## MnFe2AuN (P4/mmm), (101) surface, ending in MnFe over FeAuN and, on the other side, ending in FeAuN over MnFe
DFT-r2SCAN results
mean surface energy γ: 1.93 J/m^2
mean tensile surface stress averaged over in-plane directions: 0.6 N/m

## barium gadolinium molybdenum oxide Ba$_{2}$GdMoO$_{6}$ (C2/m), (001) slab, top layer O, then GdMoO$_{2}$ and, on the other side, top layer O, then 2 Ba
r²SCAN+U results
mean surface energy γ: 0.95 J/m^2
mean tensile surface stress averaged over in-plane directions: 0.8 N/m

## Bi8Se3 (R-3m), (01-12) surface, ending in Bi over Se and Bi and, on the other side, ending in Se over Bi
r²SCAN+rVV10 results
mean surface energy γ: 0.56 J/m^2
mean tensile surface stress averaged over in-plane directions: 0.5 N/m

## scandium indium sulfide Sc$_{6}$InS$_{3}$ (P2$_{1}$/m), (001) slab, top layer In, then Sc and, on the other side, top layer Sc, then S
DFT-r2SCAN results
mean surface energy γ: 1.16 J/m^2
mean tensile surface stress averaged over in-plane directions: 0.5 N/m

## manganese ruthenium oxide MnRuO$_{4}$ (I4$_{1}$md), (101) slab, top layer Mn, then O and, on the other side, top layer O, then RuO$_{2}$
DFT-r2SCAN results
mean surface energy γ: 1.76 J/m^2
mean tensile surface stress averaged over in-plane directions: -1.2 N/m

## scandium zirconium antimonide Sc$_{3}$ZrSb$_{4}$ (Cmmm), (010) slab, top layer ScZrSb$_{2}$, then Sc$_{2}$Sb$_{2}$ and, on the other side, top layer Sc$_{2}$Sb$_{2}$, then ScZrSb$_{2}$
r²SCAN+rVV10 results
mean surface energy γ: 0.76 J/m^2
mean tensile surface stress averaged over in-plane directions: 1.5 N/m

## ordered GeTe$_{0.25}$Se$_{0.75}$ (Pmn2$_{1}$), (110) slab, top layer GeSe, then Ge and, on the other side, top layer Se, then Ge
r²SCAN+rVV10 results
mean surface energy γ: 0.31 J/m^2
mean tensile surface stress averaged over in-plane directions: 0.2 N/m

## intermetallic VPd$_{6}$In (P4/mmm), (001) slab, top layer PdIn, then 2 Pd and, on the other side, top layer 2 Pd, then VPd
DFT-r2SCAN results
mean surface energy γ: 1.41 J/m^2
mean tensile surface stress averaged over in-plane directions: 1.6 N/m

## intermetallic RhIn$_{2}$ (P4/mmm), (110) slab, top layer Rh, then 2 In and, on the other side, top layer 2 In, then Rh
DFT-r2SCAN results
mean surface energy γ: 1.20 J/m^2
mean tensile surface stress averaged over in-plane directions: 0.1 N/m

## Ag2Ga (P-62m), (11-20) surface, ending in 2 Ag over 3 Ga and, on the other side, ending in Ag over 2 Ag
DFT-r2SCAN results
mean surface energy γ: 0.87 J/m^2
mean tensile surface stress averaged over in-plane directions: 0.9 N/m

## intermetallic Ni$_{3}$Cu (P$\bar{6}$m2), (10$\bar{1}$1) slab, top layer Ni, then Ni and Cu and, on the other side, top layer Ni, then Cu
DFT-r2SCAN results
mean surface energy γ: 2.15 J/m^2
mean tensile surface stress averaged over in-plane directions: 1.8 N/m

## Cu$_{3}$VSeS$_{3}$ (R3m), (02$\bar{2}$1) slab, top layer V, then 2 S and, on the other side, top layer 3 Cu, then S
DFT-r2SCAN results
mean surface energy γ: 0.67 J/m^2
mean tensile surface stress averaged over in-plane directions: 0.3 N/m

## intermetallic Co$_{2}$Ir (Cm), (001) slab, top layer Co, then Ir and Co and, on the other side, top layer Ir, then Co and Co
DFT-r2SCAN results
mean surface energy γ: 2.38 J/m^2
mean tensile surface stress averaged over in-plane directions: 3.6 N/m

## PKU-5 (Al4B6O15), (11-20) surface, ending in B over O and, on the other side, ending in O over B
DFT-r2SCAN results
mean surface energy γ: 1.47 J/m^2
occupied surface-state level above the bulk VBM: 1.58 eV
depth of empty surface states below the conduction band minimum: 0.78 eV
mean tensile surface stress averaged over in-plane directions: -0.6 N/m

## ε-iron monosilicide (P2$_{1}$3), (111) slab, top layer Si, then 3 Fe and, on the other side, top layer Fe, then 3 Si
DFT-r2SCAN results
mean surface energy γ: 2.25 J/m^2
mean tensile surface stress averaged over in-plane directions: 1.1 N/m

## beta-brass (CuZn) (Pm-3m), (100) surface, ending in Cu over Zn and, on the other side, ending in Zn over Cu
DFT-r2SCAN results
mean surface energy γ: 1.60 J/m^2
mean tensile surface stress averaged over in-plane directions: 1.8 N/m

## intermetallic LaTi$_{2}$Al$_{20}$ (Fd$\bar{3}$m), (111) slab, top layer La, then 3 Al and, on the other side, top layer 3 Al, then 3 Al and 6 Al
DFT-r2SCAN results
mean surface energy γ: 1.16 J/m^2
mean tensile surface stress averaged over in-plane directions: 1.9 N/m

## Y6Al2O (Fm-3m), (111) surface, ending in O over Y3Al and, on the other side, ending in Y3Al over Y3Al
DFT-r2SCAN results
mean surface energy γ: 0.97 J/m^2
mean tensile surface stress averaged over in-plane directions: 0.1 N/m

## intermetallic Ti$_{4}$IrAg (P4/mmm), (100) slab, top layer Ti$_{2}$Ir, then Ti$_{2}$Ag and, on the other side, top layer Ti$_{2}$Ag, then Ti$_{2}$Ir
DFT-r2SCAN results
mean surface energy γ: 2.41 J/m^2
mean tensile surface stress averaged over in-plane directions: 2.3 N/m

## niobium vanadium selenide Nb$_{3}$VSe$_{6}$ (P6$_{3}$22), (10$\bar{1}$0) slab, top layer Nb$_{2}$Se$_{4}$, then Nb$_{2}$VSe$_{4}$ and, on the other side, top layer Nb$_{2}$VSe$_{4}$, then Nb$_{2}$VSe$_{4}$
DFT-r2SCAN results
mean surface energy γ: 1.36 J/m^2
mean tensile surface stress averaged over in-plane directions: -0.2 N/m

## sodium platinum boride NaPt$_{3}$B (P6/mmm), (10$\bar{1}$1) slab, top layer Na, then 3 Pt and, on the other side, top layer 3 Pt, then B
DFT-r2SCAN results
mean surface energy γ: 1.66 J/m^2
mean tensile surface stress averaged over in-plane directions: 1.6 N/m

## intermetallic SrIrIn$_{6}$ (Pmma), (001) slab, top layer Sr, then 2 In and, on the other side, top layer In, then 2 In
DFT-r2SCAN results
mean surface energy γ: 0.83 J/m^2
mean tensile surface stress averaged over in-plane directions: 1.3 N/m

## anti-Th3P4-type La$_{4}$Sb$_{3}$, (110) slab, top layer half a plane of Sb, then La
r²SCAN+rVV10 results
mean surface energy γ: 1.07 J/m^2
mean tensile surface stress averaged over in-plane directions: 0.3 N/m

## Zr4ON (I41md), (101) surface, ending in O over Zr and, on the other side, ending in Zr over Zr2N, Zr and N
DFT-r2SCAN results
mean surface energy γ: 1.70 J/m^2
mean tensile surface stress averaged over in-plane directions: 1.4 N/m